Task: estimate the r²SCAN result for MnZr3N5 [C2/m].
Answer: calculated band gap E<sub>g</sub> 0.9 eV

Task: estimate the r²SCAN result for rhombohedral Sc<sub>3</sub>Ti<sub>5</sub>N<sub>8</sub> [R-3m, no. 166].
Answer: calculated band gap E<sub>g</sub> 0.0 eV

Q: What does HSE06 give for delafossite copper aluminum dioxide [R-3m, no. 166] (no spin)?
A: The calculated band gap E<sub>g</sub> is 3.5 eV.

Q: What does r²SCAN give for cubic Mn<sub>3</sub>BSb [Pm-3m, no. 221]?
A: The calculated band gap E<sub>g</sub> is 0.0 eV.

Task: estimate the r²SCAN result for tetragonal BaFe<sub>2</sub>S<sub>4</sub> [P4/nbm, no. 125].
Answer: calculated band gap E<sub>g</sub> 1.3 eV

Task: estimate the an optimally tuned hybrid with spin-orbit coupling result for triclinic Li<sub>2</sub>Lu<sub>3</sub>HfTa<sub>2</sub>O<sub>11</sub>N [P1, no. 1].
Answer: calculated band gap E<sub>g</sub> 5.5 eV

Q: What does r²SCAN give for Ti7Ge [Pma2]?
A: The calculated band gap E<sub>g</sub> is 0.0 eV.

Task: estimate the r²SCAN result for orthorhombic BaHf<sub>5</sub>Sn<sub>3</sub> [Pmmm, no. 47].
Answer: calculated band gap E<sub>g</sub> 0.0 eV

Q: What does r²SCAN give for MgSiO3 post-perovskite [Cmcm]?
A: The calculated band gap E<sub>g</sub> is 6.0 eV.
In experiments on MgSiO3 (enstatite, Pbca), the band gap is 8.8 eV (300 K, normal-incidence specular reflectance).

Task: estimate the r2SCAN+rVV10 result for orthorhombic BeGe<sub>2</sub>P<sub>2</sub> [P222, no. 16].
Answer: calculated band gap E<sub>g</sub> 0.7 eV

Task: estimate the r²SCAN result for rhombohedral MgW<sub>2</sub>N<sub>4</sub> [R-3m, no. 166].
Answer: calculated band gap E<sub>g</sub> 1.6 eV

Task: estimate the r2SCAN+rVV10 result for monoclinic Ba<sub>2</sub>(AsO<sub>4</sub>)F [C2/m, no. 12].
Answer: calculated band gap E<sub>g</sub> 5.0 eV

Q: What does r2SCAN+rVV10 give for monoclinic AuInMoS<sub>4</sub> [P2, no. 3]?
A: The calculated band gap E<sub>g</sub> is 1.7 eV.

Task: estimate the GW (G0W0@r2SCAN) result for monoclinic Sr<sub>4</sub>Sb<sub>2</sub>O<sub>9</sub> [P2<sub>1</sub>/c, no. 14].
Answer: calculated band gap E<sub>g</sub> 4.5 eV

Q: What does r²SCAN give for orthorhombic LiCaP [Pnma, no. 62]?
A: The calculated band gap E<sub>g</sub> is 1.7 eV.

Task: estimate the r²SCAN result for orthorhombic Sc<sub>3</sub>Se<sub>4</sub> [Cmmm, no. 65].
Answer: calculated band gap E<sub>g</sub> 0.0 eV

Task: estimate the r2SCAN+rVV10 result for Zn4PF5 [Cmcm].
Answer: calculated band gap E<sub>g</sub> 1.4 eV

Q: What does r²SCAN give for triclinic ScTi<sub>9</sub>N<sub>9</sub> [P-1, no. 2]?
A: The calculated band gap E<sub>g</sub> is 0.0 eV.

Task: estimate the r²SCAN result for monoclinic MgTiNb<sub>2</sub> [P2<sub>1</sub>/m, no. 11].
Answer: calculated band gap E<sub>g</sub> 0.0 eV

Task: estimate the r²SCAN result for orthorhombic CaMgRh<sub>2</sub>O<sub>5</sub> [Cmcm, no. 63].
Answer: calculated band gap E<sub>g</sub> 1.4 eV

Q: What does HSE06 give for rhombohedral Ba<sub>4</sub>Ti<sub>3</sub>V(BO<sub>3</sub>)<sub>8</sub> [R-3c, no. 167]?
A: The calculated band gap E<sub>g</sub> is 3.1 eV.

Task: estimate the HSE06 result for tetragonal MgGaAlSnAs<sub>4</sub> [I-4, no. 82].
Answer: calculated band gap E<sub>g</sub> 1.6 eV

Task: estimate the r2SCAN+rVV10 result for monoclinic Sb<sub>2</sub>SiS<sub>5</sub> [C2/c, no. 15].
Answer: calculated band gap E<sub>g</sub> 1.6 eV

Task: estimate the r2SCAN+U result for monoclinic CoFe<sub>4</sub>F<sub>15</sub> [P2<sub>1</sub>/m, no. 11].
Answer: calculated band gap E<sub>g</sub> 2.2 eV

Task: estimate the HSE06 result for tetragonal Li<sub>8</sub>MnCr(PO<sub>4</sub>)<sub>2</sub>P<sub>2</sub> [P-4, no. 81].
Answer: calculated band gap E<sub>g</sub> 0.2 eV

Q: What does HSE06 give for LiScSi [F-43m]?
A: The calculated band gap E<sub>g</sub> is 1.1 eV.

Q: What does r²SCAN give for VPd5S [P4/mmm]?
A: The calculated band gap E<sub>g</sub> is 0.0 eV.

Q: What does DD-r2SCANH with spin-orbit coupling give for monoclinic thallium gallium selenide?
A: The calculated band gap E<sub>g</sub> is 1.9 eV.
Measurements on TlGaSe2 (C2/c) find a band gap of 1.95 eV (monoclinic, indirect).

Task: estimate the HSE06 result for monoclinic ScZrPS<sub>6</sub> [C2/c, no. 15].
Answer: calculated band gap E<sub>g</sub> 2.3 eV

Q: What does r2SCANh give for hexagonal CuFeSc<sub>2</sub>O<sub>5</sub> [P-6m2, no. 187]?
A: The calculated band gap E<sub>g</sub> is 1.6 eV.

Task: estimate the r²SCAN result for triclinic TiNbCrMnNi [P1, no. 1].
Answer: calculated band gap E<sub>g</sub> 0.0 eV

Task: estimate the r²SCAN result for triclinic Cs<sub>3</sub>PrN<sub>2</sub> [P-1, no. 2] (remark: 4f levels left out).
Answer: calculated band gap E<sub>g</sub> 0.0 eV